First-principles data

Compound, Space group, System, Functional, Remark, Ionization potential [eV], measured
As2 In3 P1, #156, "(11-20) facet, 6.4 Å thick film", PBEsol, -, 5.02, -
rock salt MgS, #225, "(001) facet, 10.4 Å thick film", r2SCAN, -, 5.82, -
Ag1 N1 O2, #44, "sheet, 5-layer slab", PBE+D3(BJ), -, 6.45, -
Hg3 Se1 Te2, #119, "(100) facet, 4.5 Å thick film", PBEsol, -, 5.04, -
wurtzite ZnTe, #186, "(10-10) facet, 14.8 Å thick film", PBE0@PBE, -, 5.99, "ZnTe (cubic): ionisation energy = 5.76 eV (298 K, photoelectric threshold)"
Hf1 Se8 Zr3, #164, "sheet, layer count 1", PBE+D3(BJ), -, 5.52, -
Be4 Mg2 N1 P3, #8, "(010) facet, 7.0 Å thick film", HSE06@PBE, -, 5.24, -
Ru1 Te1 Ti1, #216, "(110) facet, 6.4 Å thick film", r2SCAN, -, 4.04, -
Ga4AlSb5, R3m, "(11-20) surface, 8.7 Å film", PW91, -, 4.62, -
Ga2 Se1 Te1, -, sheet, PBEsol, doubtful, 5.06, -
LiInTe2, P3m1, "(11-20) surface, 11.3 Å film", r2SCAN, -, 5.61, -
Sb4 Se3 Te3, #31, "sheet, layer count 1", LDA, -, 4.70, -
Sb2 Se1 Te2, -, "neutral Te on the Se site (Te_Se) in a sheet, 35-atom supercell", HSE06, doubtful, 5.68, -
Ag3Cl2Br, Immm, "(100) surface, 8.0 Å film", HSE06@PBE, -, 6.90, -
As1 In3 P1 Sb1, #44, "(100) facet, 4.3 Å thick film", LDA, -, 4.92, -
I1 Li1 O4, #88, "sheet, layer count 1", HSE06@PBE, -, 9.82, -